## triclinic MgSO₄·5H₂O in P-1
r2SCAN+rVV10 results
formation enthalpy: -1.40 eV per atom

## orthorhombic Co₂Cr₂V₂LiB₁₂ in Immm, spin-restricted
DFT (r2SCAN) results
formation enthalpy: -0.45 eV per atom